{"compound": "SrNi5Sb3", "space_group": "Cmcm", "system": "compare: mixture", "method": "DFT (LDA)", "volume V calculated within the local density approximation (LDA) [A^3/atom]": 16.88, "energy of formation ΔE_f (DFT-LDA) [eV/atom]": -0.399}
{"compound": "RbMnFeS3", "space_group": "C2221", "system": "compare: mixture", "method": "DFT (LDA)", "volume V calculated within the local density approximation (LDA) [A^3/atom]": 19.77, "energy of formation ΔE_f (DFT-LDA) [eV/atom]": -0.821, "maximum atomic moment m_max within the LDA [Bohr magnetons]": 1.04}